Computed values

formula; symmetry; case; method; remark; result
Ge; -; substitutional N, at the measured lattice, charge +1, atom: Ge with 1 N at 2.12 Å and 3 Ge at 2.51 Å, 2.1 Å from the defect; r2SCAN meta-GGA; -; "net Bader charge on Ge in the ground state 0.36 e; Δq_Bader(Ge) relative to the pristine bulk 0.36 e"
m-ZrO2; -; F–Ge defect pair (F(O)–Ge(Zr)), charge -1, on the O site with 3 Zr at 2.05 to 2.16 Å, atom: Ge with 4 O at 1.93 to 2.39 Å and 1 F at 2.38 Å, part of the defect; r2SCAN meta-GGA; -; net Bader charge on Ge in the ground state 1.45 e
ScAl3; Pm-3m; Ge on the Al site; r2SCAN meta-GGA; -; "Ge Bader charge -1.44 e; Ge site moment, m(Ge) 0.0 Bohr magnetons; relaxation volume -0.9 Å3; nearest Ge–Sc separation 2.84 Å; nearest Ge–Al separation 2.93 Å"
Si0.5Ge0.5(100)-(2×1), with one Cl on each dimer atom; -; "surface Ge atom (bonded to Cl, 2 Ge and Si; 2.0 Å below the surface's top heavy atom)"; r²SCAN on r²SCAN+rVV10 geometries; one random arrangement of the alloy; "net Bader charge of the germanium atom in the ground state 0.43 e; net Bader charge of the core-ionized germanium atom, core-hole charge included 0.08 e"
SiC; P63mc; germanium substituting for silicon at a double Shockley-type stacking fault on (0001), (6,2) in Zhdanov notation,, 4H polytype, Zhdanov numbers counted towards the Si face, charge 0; r²SCAN (VASP); -; "net atomic charge of Ge from Bader analysis, site nearest the fault plane 1.5 e; d_min(Ge–C) at the site closest to the fault plane 1.954 Å; distance of the Ge atom from its nominal position when occupying the site nearest the fault plane 0.00 Å; net atomic charge of Ge from Bader analysis, far from the fault 1.5 e; distance from Ge to its nearest C neighbor in the bulk-like region far from the fault 1.955 Å; off-center displacement of Ge far from the fault 0.00 Å"
beta-Ga2O3; C2/m; Ge on Ga's site next to interstitial O, charge +1, on the Ga site with 6 O at 1.94 to 2.08 Å and the O site with 3 Ga at 1.84 to 1.94 Å, atom: Ge with 6 O at 1.85 to 1.98 Å, part of the defect; r2SCAN meta-GGA; -; net Bader charge on Ge in the ground state 2.51 e
AlN; F-43m; Ge_Al at the (111) intrinsic stacking fault, charge +1; r²SCAN (VASP); -; "net atomic charge of Ge from Bader analysis, site nearest the fault plane 2.0 e; d_min(Ge–N) at the site closest to the fault plane 1.869 Å; distance of the Ge atom from its nominal position when occupying the site nearest the fault plane 0.00 Å; net atomic charge of Ge from Bader analysis, far from the fault 2.0 e; distance from Ge to its nearest N neighbor in the bulk-like region far from the fault 1.879 Å; off-center displacement of Ge far from the fault 0.00 Å"
rutile GeO2; P42/mnm; Mo on Ge's site, charge +2, atom: Ge with 6 O at 1.82 to 1.94 Å, 3.0 Å from the defect; r2SCAN meta-GGA; -; "net Bader charge on Ge in the ground state 2.59 e; Δq_Bader(Ge) relative to the pristine bulk 0.01 e"